{"formula": "a-HfO2/BaCo interface", "xc": "DFT-r2SCAN", "remark": "a learned potential made the glass", "work function of the parted electrode [eV]": 2.271, "unrelaxed work of separation [J/m²]": 2.204}
{"formula": "Ag3Sb/GaN (0001) interface", "xc": "r2SCAN with HSE06 band edges", "remark": "this method failed its lab check", "electron barrier [eV]": 0.69, "hole barrier [eV]": 2.47}